When Fe on Mo's site in Mo (space group Im-3m) is calculated with r2SCAN (remark: the same calculation in PBEsol missed its lab check), the elastic dipole P, with Pij = P δij (positive for expansion of the host) is -4.9 eV.
We ran ωB97M-V//ωB97X-D3(BJ) on the gas-phase dissociation SiEt(NMe2) → Si(NMe2) + C2H5 (remark: not checked against measurements) and found that its bond dissociation energy D_0 is 2.94 eV.
When gaseous SnI2 (name: tin diiodide) is calculated with ωB97X-D3(BJ), the zero point energy (ZPE) is 0.031 eV.
When rutile TiO2 ((100) film at -3% biaxial strain, space group Pnnm, the ideal rutile cell's axes) is calculated with r²SCAN+rVV10 (remark: not checked against measurements), the a is 4.750 angstrom, the b-axis lattice constant is 4.446 angstrom, the lattice constant c is 2.862 angstrom and the formula unit volume Vfu is 30.22 Å^3.
When a substrate-free layer, 0.72 nm thick, parallel to the (100) plane of nickel monoaluminide (space group Pm-3m, #221) (5 atomic layers, Al-terminated on both sides, ordered N adlayer of 6.1 atoms/nm² on the top surface, T = 300 K, transport along [011]) is calculated with r2SCAN (remark: not checked against measurements), the ballistic electrical conductance per unit transverse length is 7.13 G₀/nm, the ballistic conductance per unit cross-sectional area is 0.772 ×10¹⁵ S/m², the ballistic conductance per unit area normalised by its bulk value is 0.751 and the relative conductivity σ/σ_bulk (constant-τ approximation, same τ for both) is 0.675.
We ran r²SCAN+rVV10 on HBr adsorbed on bare CoSi2(111), ending in a Si-Co-Si trilayer (coverage 0.91 per nm², intact) (remark: not checked against measurements; at best metastable, as a reacted form is lower in r2SCAN+rVV10) and found that its binding energy to the surface (negative if bound) is -0.23 eV.
When a pair made of a Zn-on-Ga antisite and a Zn-on-Ga antisite (Zn_Ga–Zn_Ga) in IGZO (space group P2/m, #10) (Ga and Zn ordered in rows, charge -1, spin 1/2, about Cs symmetry, nucleus: O with 1 Zn at 1.98 Å and 3 In at 2.17 Å, 2.87 Å from the atom with the most spin) is calculated with HSE06, the isotropic hyperfine parameter a for ¹⁷O is -5.40 MHz, the anisotropic ¹⁷O hyperfine coupling constant b (A∥ = a + 2b) is -5.91 MHz, the ¹⁷O CQ is -0.26 MHz, the η_EFG is 0.17, the atomic spin population (Voronoi partitioning) is 0.031 electrons and the l = 0 projected spin population in the atom's PAW sphere is 0.001 electrons.
We ran r2SCAN on a free-standing 0.8 nm diameter [0001] nanowire of Ru (space group P63/mmc) (16 atoms per repeat) (remark: not checked against measurements; magnetic here, unlike the bulk, perhaps spuriously) and found that its per-atom excess energy E_exc vs. bulk (0 K) is 1.461 eV/atom and its energy relative to bulk, normalised to the nominal surface area (T = 0 K) is 3.47 J m⁻².
When Zr on the W site (Zr_W) in 2H-tungsten diselenide is calculated with r²SCAN+rVV10 (remark: the spin is unsure), the number of unpaired electrons in the -1 charge state is 1, the number of unpaired electrons in the -2 charge state is 0.0 and the Zr local moment for q = -1 (PAW sphere) is 0.09 μ_B.
When the gas-phase reaction SiH3(CH2SiMe3) → SiH2 + SiMe4 is calculated with ωB97M-V//PBE0-D3(BJ), the molar enthalpy of reaction, Δ_rH_m, at 298 K is 230.3 kJ/mol, the ΔrG (298 K, 1 bar) is 190 kJ/mol, the ΔrG (500 K, 1 bar) is 161 kJ/mol and the ΔrG (700 K, 1 bar) is 132 kJ/mol.
We ran PBE0-D3(BJ)//ωB97X-D3(BJ) on the gas-phase dissociative electron attachment e⁻ + AlH3(NCMe) → AlH2(NCMe) + H⁻ (NCMe: acetonitrile) (remark: not checked against measurements) and found that its reaction threshold energy from thermochemistry at 0 K is 2.58 eV.
When Si(100)-(2×1) with one OH and one H on each dimer (OH all on the same side of the row) and adsorbed NO (coverage 0.85 per nm², reacted: its N on 2 Si, its O on 1 Si, inserted into a surface bond, and in the surface 2 Si-Si bonds opened) is calculated with RPBE-D3//r²SCAN+rVV10 (remark: not checked against measurements; other products may be lower), the reactive adsorption energy from the gas (negative if exothermic) is -1.24 eV.
We ran r2SCAN on wurtzite AlN with Sc on 41.7% of the cation sites (stress-free, one quasi-random Al28Sc20N48 cell, uniform polarization reversal through the layered hexagonal structure) and found that its spontaneous polarization Ps (half the switched charge along c) is 104.7 μC/cm².
We ran one-shot HSE06 on r²SCAN+rVV10 orbitals and geometries on a slab model of the orthorhombic Pca21 HfO2 (100) surface (free-standing, 6 cation layers) (polarization along c, HF adsorbed on both sides, 1 per side per 25 Å² surface cell) (remark: not checked against measurements; sensitive to the arrangement of H; the k-mesh can miss a band edge) and found that its ionisation energy (mean of both faces) is 8.79 eV, its average electron affinity (EA) of the top and bottom surfaces is 2.56 eV and its calculated band-gap energy (counting any surface states) is 6.23 eV.
When TiNI* → TiI* + N* on TiN(100) (N/Ti-terminated) is calculated with rev-vdW-DF2 (remark: this method missed its lab check), the ETS − EIS, with the adsorbed reactant as initial state is 3.09 eV.
When the etch step (*O)3Si(OH) + H2O(g) → (*O)2Si(OH)2 + *OH (H2O breaking the Si-O back bond) on amorphous SiO2 with a surface OH concentration of 4.1 × 10¹⁴ cm⁻² (initial Si site coordination: 4 O at 1.60/1.63/1.64/1.64 Å, A_cell = 1.45 nm²) is calculated with r²SCAN+rVV10 (remark: this method missed its lab check on barriers; a higher saddle may lie on the way; one patch of a glass that a learned potential made; one site of one small amorphous model; the surface is metastable, as it has a lower form), the forward activation barrier starting from the adsorbed reactant is 1.59 eV, the transition-state energy vs. reactants at infinite separation is 0.93 eV and the barrier height for the reverse reaction is 1.86 eV.
We ran PBE0-D3(BJ) on the gas-phase reaction V(NMe2)4 + H2O → V(NMe2)3(OH) + HNMe2 (remark: not checked against measurements; the barrier from the reactants' complex may be much higher) and found that its ΔH‡ (298 K), one step, relative to separated reactants is 15.2 kJ/mol and its entropy of the transition state relative to the separated reactants at 298 K and 1 bar, single step is -152 J/(mol K).
We ran r2SCAN on Na on the Al site (Na_Al) in CuAu-ordered Ga0.5Al0.5As (space group P-4m2, #115) (ordered alloy) and found that its QTAIM charge of the Na atom with the defect in the -2 charge state is 0.78 e.
When an isolated system of one neutral argon atom and one neutral scandium atom (lowest-lying electronic state obtained) is calculated with scalar-relativistic r²SCAN, the highest occupied molecular orbital (HOMO) energy at r = 1.8 Å is -2.76 eV, the highest occupied molecular orbital (HOMO) energy at r = 2 Å is -3.02 eV, the highest occupied molecular orbital (HOMO) energy at r = 2.2 Å is -3.21 eV, the highest occupied molecular orbital (HOMO) energy at r = 2.4 Å is -3.12 eV, the highest occupied molecular orbital (HOMO) energy at r = 2.6 Å is -3.26 eV and the highest occupied molecular orbital (HOMO) energy at r = 2.8 Å is -3.36 eV.
When gaseous RuO2Br2 (name: dibromodioxoruthenium) is calculated with ωB97X-D3(BJ), the distance from central Ru to ligand O is 1.640 angstrom, the distance from central Ru to ligand Br is 2.352 angstrom, the Br–Ru–Br valence angle is 91 degrees, the Br–Ru–O interatomic angle is 107 degrees and the O–Ru–O valence angle is 130 degrees.
We ran binary-encounter-Bethe (BEB) theory on Hartree-Fock orbitals with an ωB97M-V threshold on gaseous SiF3(OPh) (name: trifluoro(phenoxy)silane) (remark: not checked against measurements) and found that its Maxwellian electron-impact ionization rate coefficient at Te = 2 eV is 3.9e-16 m³/s, its Maxwellian electron-impact ionization rate coefficient at Te = 3 eV is 2.8e-15 m³/s, its Maxwellian electron-impact ionization rate coefficient at Te = 5 eV is 1.8e-14 m³/s and its Maxwellian electron-impact ionization rate coefficient at Te = 10 eV is 9.8e-14 m³/s.
We ran LAK on r²SCAN geometries on an In atom (neighbours O at 2.08, 2.09, 2.11, 2.24 and 2.28 Å; nearest metal Zn at 3.07 Å; 4.08 Å from the defect) at interstitial H (charge 0; as H on metal; nearest metals Zn at 1.6 Å, Zn at 2.1 Å, Zn at 2.8 Å, Zn at 3.2 Å and In at 3.3 Å) in a-InGaZnO (In:Ga:Zn = 1:1:2) (remark: a learned potential made the glass; the structure isn't a minimum in HSE06; this form is never the stable one in HSE06) and found that its site-projected s spin magnetisation (PAW sphere) is -0.001 electrons, its on-site p spin magnetisation within the PAW radius is -0.001 electrons and its atomic d spin population ρd within the PAW radius is 0.001 electrons.
When interstitial O in amorphous In-Ga oxide (In:Ga = 1:1) (at a site where it rests at charge 0 as a peroxide ion, with O bonded to Ga at 1.91 Å, In at 2.34 Å, and O bonded to In at 2.13 Å, In at 2.28 Å) is calculated with HSE06 (remark: a learned potential made the glass; not checked against measurements, and a related check on crystals missed; one site in one model; includes a lasting rearrangement of the glass), the ε(0/2−) − Ev is 1.60 eV.
We ran ωB97X-D3(BJ) on the gas-phase ligand-exchange TS for SnCl4 + Si2H6 → SnHCl3 + SiH3SiH2Cl (on the singlet surface) and found that its Si-Cl distance (forming bond) is 2.43 angstrom and its Mayer bond order of the developing silicon–chlorine bond is 0.55.
When HfO2 with molybdenum on 12.5% of its cation sites and charge-compensating vacancies on 6.25% of its cation sites, in the polar orthorhombic Pca2_1 phase (stress-free, single Hf26Mo4O64 special quasirandom structure, collective polarization reversal through the nonpolar tetragonal intermediate) is calculated with LDA (remark: the same calculation in r2SCAN+rVV10 missed its lab check; the tetragonal structure is distorted; real films switch at far lower fields), the forward intrinsic coercive field (maximum-slope estimate from the switching path) is 27.9 MV/cm and the intrinsic coercive field from max. dE/dP along the path, backward switching is 22.0 MV/cm.
When the surface reaction cyclo[CH2CH2CH2CH2CH2CH2CH2CH](ads) → cyclo[CH2CH2CH2CH2CH2CH2CHCH](ads) + H(ads) on Ir(111) is calculated with rev-vdW-DF2 (remark: this method missed its lab check), the ETS − EIS, with the adsorbed reactant as initial state is 0.39 eV.
We ran scalar-relativistic MP2 on an isolated system of one neutral lithium atom and one neutral strontium atom (vs. Ecm, classical scattering on the repulsive part of V(r), lowest state found) (remark: not checked against measurements; less sure, as one determinant describes the pair poorly) and found that its diffusion cross section at 100 eV is 2.16 Å², its diffusion cross section at 300 eV is 1.04 Å², its diffusion cross section at 1000 eV is 0.421 Å² and its diffusion cross section at 3000 eV is 0.152 Å².
We ran rev-vdW-DF2//r²SCAN+rVV10 on the reaction HF(g) → HF(surface, split or whole) on fluorinated monoclinic ZrO2(001) with 7.5 bridging fluorine atoms per nm², after adsorbing 7.5 HF molecules per nm² (lateral cell area of 1.07 nm²) (remark: not checked against measurements; a rebuilt layer, which a real surface needn't reach) and found that its average reaction energy from zero to this coverage is -1.25 eV and its incremental reaction energy, averaged from 5.6 per nm² up to this coverage is -1.14 eV.
We ran PBEsol on interstitial Al in Al8Mo3 (space group C2/m) (cell with β = 101°) (remark: the same calculation in r2SCAN missed its lab check on diffusion in compounds) and found that its energy barrier for migration in the a direction, Em is 1.26 eV, its sum of defect formation energy and migration barrier along a, stoichiometric crystal at 300 °C is 5.07 eV, its migration energy Em (∥ b) is 0.09 eV and its activation energy for diffusion along b (formation + migration), stoichiometric crystal at 300 °C is 3.89 eV.
When Ag on the Al site (Ag_Al) in α-aluminum oxide (q = -2) is calculated with r2SCAN (remark: such values missed their lab check), the O 1s core-electron binding energy shift ΔCEBE referenced to defect-free bulk (initial-state model, mean of 3 atoms at a distance of 2.1 Å from the defect centre) is -1.53 eV, the O 1s core-electron binding energy shift ΔCEBE referenced to defect-free bulk (initial-state model, mean of 3 atoms at a distance of 2.5 Å from the defect centre) is -1.67 eV, the O 1s core-electron binding energy shift ΔCEBE referenced to defect-free bulk (initial-state model, mean of 3 atoms at a distance of 3.0 Å from the defect centre) is -0.57 eV and the initial-state ΔBE(O 1s) vs. defect-free crystal (single atom at r = 4.2 Å from defect center) is -1.11 eV.
We ran LDA on polar orthorhombic (Pca21) ZrO2 with Mn on 3.12% of the cation sites and compensating vacancies on 1.56% of the O sites (fully relaxed, one Zr31MnO63 special quasirandom structure (SQS), single-domain, x_1 along the long axis and x_3 along P, with P referenced to fluorite) (remark: not checked against measurements) and found that its piezoelectric stress coefficient e33 is -1.64 C m⁻², its piezoelectric stress coefficient e31 is -1.07 C m⁻², its piezoelectric stress coefficient e32 is -1.69 C m⁻², its piezoelectric stress coefficient e15 is -0.16 C m⁻² and its piezoelectric stress coefficient e24 is 0.75 C m⁻².
We ran r²SCAN+rVV10 on initially unpassivated platinum (111) surface with bromine adsorbed to an areal density of 1.2 atoms/nm² (lateral cell area of 0.80 nm²) (remark: from a provisional projection; r2SCAN+rVV10's magnetism here may be an artefact) and found that its ⟨ICOHP⟩ of intact Pt–Pt back bonds, before modification, surface Pt sites taking up 1 added Br is -1.08 eV and its ⟨ICOHP⟩ of intact Pt–Pt backbonds, after modification, surface Pt with 1 added Br is -1.00 eV.